Q: What does LDA give for zinc-blende ZnS (space group F-43m) (+1% biaxial strain in the (111) plane)?
A: The elastic strain energy is 1.881 meV per atom and the mean biaxial stress (tension positive) is 1.610 GPa.

Q: What does PET-OMAD-S (machine-learned potential) give for Nb3AsP2 (space group C2) (-0.8% biaxial strain in the (001) plane)?
A: The elastic strain energy is 2.509 meV per atom and the mean biaxial stress (tension positive) is -3.176 GPa.

Task: estimate the PET-OMAD-S (machine-learned potential) result for TeSe3 (space group #123) (+1.6% strain along the [001] axis, no transverse cell relaxation).
Answer: elastic strain energy 2.313 meV per atom and stress along the uniaxial loading direction (positive for tension) 1.881 GPa

Q: What does PET-MAD-S 1.6 (machine-learned potential) give for Ru7Rh3 (space group P3m1) (+3% biaxial strain in the (10-10) plane)?
A: The elastic strain energy is 37.35 meV per atom and the mean biaxial stress (tension positive) is 14.32 GPa.

Q: What does PET-OMat-S (machine-learned potential) give for ordered PbSe0.5Te0.5 (space group #166) (under biaxial strain of -1% in the (0001) plane)?
A: The elastic strain energy is 1.052 meV per atom and the mean biaxial stress (tension positive) is -0.566 GPa.

Q: What does Tersoff (force field) give for GeSi4 (space group R3m) (+2% biaxial strain in the (10-10) plane)?
A: The elastic strain energy is 9.302 meV per atom and the mean biaxial stress (tension positive) is 3.551 GPa.

Q: What does PBE give for Hf3Si3N8 (space group R3) (+2.25% uniaxial strain along [0001]) (remark: doubtful)?
A: The elastic strain energy is 5.837 meV per atom.

Q: What does Tersoff (force field) give for 24R-SiC (space group #160) (under biaxial strain of +2.4% in the (0001) plane)?
A: The elastic strain energy is 19.91 meV per atom and the mean biaxial stress (tension positive) is 12.99 GPa.

Q: What does PET-OMAD-S (machine-learned potential) give for SrTiO3 (space group P63/mmc) (+3.6% biaxial strain in the (0001) plane)?
A: The elastic strain energy is 27.82 meV per atom and the mean biaxial stress (tension positive) is 9.732 GPa.

Task: estimate the PET-OMat-S+D3(BJ) (machine-learned potential) result for wurtzite CdSe (uniaxial strain ε = -1% along [0001]).
Answer: elastic strain energy 0.506 meV per atom and stress along the uniaxial loading direction (positive for tension) -0.561 GPa

Task: estimate the PET-MAD-S 1.6 (machine-learned potential) result for ordered InTe0.5S0.5 (space group #69) (under biaxial strain of -1.6% in the (001) plane).
Answer: elastic strain energy 2.564 meV per atom and mean biaxial stress (tension positive) -0.862 GPa

Q: What does PBE give for Y2TaNbO8 (space group #5) (under biaxial strain of +0.75% in the (010) plane)?
A: The elastic strain energy is 1.318 meV per atom and the mean biaxial stress (tension positive) is 2.393 GPa.

Task: estimate the rev-vdW-DF2 result for ordered ZrSe0.5Te1.5 (space group #156) (under biaxial strain of +1% in the (0001) plane).
Answer: elastic strain energy 1.978 meV per atom and mean biaxial stress (tension positive) 1.085 GPa

Q: What does LDA give for ScGaO3 (space group #194) (+2.4% biaxial strain parallel to (11-20), zero out-of-plane strain)?
A: The elastic strain energy is 17.16 meV per atom and the mean biaxial stress (tension positive) is 10.10 GPa.

Task: estimate the RPBE result for ordered Hf0.5Ti0.5O2 (space group #119) (under biaxial strain of +1% in the (110) plane).
Answer: elastic strain energy 1.488 meV per atom and mean biaxial stress (tension positive) 1.787 GPa

Q: What does Tersoff (force field) give for ZnO (space group F-43m) (+1.8% shear strain between [001] and [110])?
A: The elastic strain energy is 0.666 meV per atom and the shear stress is 1.000 GPa.

Task: estimate the GFN1-xTB (tight binding) result for ordered Si0.5Ge0.25Sn0.25 (space group #160) (under biaxial strain of +3% in the (10-10) plane).
Answer: elastic strain energy 17.53 meV per atom and mean biaxial stress (tension positive) 3.620 GPa

Q: What does SevenNet-0+D3(BJ) (machine-learned potential) give for WMoS3Se (space group #8) (under biaxial strain of +1.5% in the (100) plane)?
A: The elastic strain energy is 6.291 meV per atom and the mean biaxial stress (tension positive) is 3.693 GPa.

Q: What does PBE give for Nb4AsP3 (space group C2) (-1.2% uniaxial strain along [010])?
A: The elastic strain energy is 1.505 meV per atom and the stress along the uniaxial loading direction (positive for tension) is -2.420 GPa.

Q: What does SevenNet-0 (machine-learned potential) give for Rb4Pd3Ni3S8 (space group C2) (+2% biaxial strain in the (001) plane)?
A: The elastic strain energy is 1.787 meV per atom and the mean biaxial stress (tension positive) is 0.588 GPa.

Q: What does MACE-MPA-0+D3(BJ) (machine-learned potential) give for ordered W0.5Mo0.5S2 (space group #187) (under biaxial strain of -1.2% in the (0001) plane)?
A: The elastic strain energy is 5.735 meV per atom and the mean biaxial stress (tension positive) is -4.420 GPa.

Task: estimate the PBE result for LiBSe2 (space group #156) (under biaxial strain of +3% in the (0001) plane).
Answer: elastic strain energy 11.16 meV per atom and mean biaxial stress (tension positive) 3.091 GPa

Task: estimate the PBEsol result for K2Zn6O7 (space group P42/mnm) (-2.4% biaxial strain in the (001) plane).
Answer: elastic strain energy 7.112 meV per atom and mean biaxial stress (tension positive) -3.462 GPa

Q: What does PET-OMat-S (machine-learned potential) give for ordered In0.625Al0.375N (space group #156) (under biaxial strain of -0.8% in the (0001) plane)?
A: The elastic strain energy is 1.532 meV per atom and the mean biaxial stress (tension positive) is -2.266 GPa.

Q: What does PBEsol give for In2Al2N3As (space group #8) (uniaxial strain ε = +1.2% along [010])?
A: The elastic strain energy is 0.846 meV per atom and the stress along the uniaxial loading direction (positive for tension) is 1.628 GPa.

Q: What does BLYP give for corundum-type In2S3 (+2.4% biaxial strain parallel to (0001), zero out-of-plane strain)?
A: The elastic strain energy is 12.21 meV per atom and the mean biaxial stress (tension positive) is 3.087 GPa.

Task: estimate the LDA result for OII-HfO2 (under biaxial strain of -2% in the (010) plane).
Answer: elastic strain energy 13.12 meV per atom and mean biaxial stress (tension positive) -11.32 GPa

Task: estimate the Tersoff (force field) result for ordered Ge0.625Si0.375 (space group #156) (uniaxial strain ε = +1% along [11-20]).
Answer: elastic strain energy 0.976 meV per atom and stress along the uniaxial loading direction (positive for tension) 1.449 GPa

Q: What does PBE give for HfZr2NbO8 (space group #82) (uniaxial strain ε = -3% along [001])?
A: The elastic strain energy is 8.954 meV per atom and the stress along the uniaxial loading direction (positive for tension) is -8.329 GPa.

Task: estimate the PBEsol result for NaZnAs (space group P4/nmm) (+0.75% biaxial strain in the (001) plane).
Answer: elastic strain energy 0.493 meV per atom and mean biaxial stress (tension positive) 0.716 GPa

Q: What does PET-OMat-S (machine-learned potential) give for SnSi3 (space group P-4m2) (+3% biaxial strain in the (001) plane, other dimensions held)?
A: The elastic strain energy is 20.54 meV per atom and the mean biaxial stress (tension positive) is 4.277 GPa.

Task: estimate the PET-OMat-S (machine-learned potential) result for TiCo2Be (space group #225) (under biaxial strain of +2.25% in the (110) plane).
Answer: elastic strain energy 11.16 meV per atom and mean biaxial stress (tension positive) 6.941 GPa